{"compound": "ordered Ba0.5Ca0.5", "space_group": "P4/nmm, No. 129", "system": "(100) face, 7.0-Å-thick slab", "method": "PBEsol", "surface energy σ [J/m^2]": 0.44}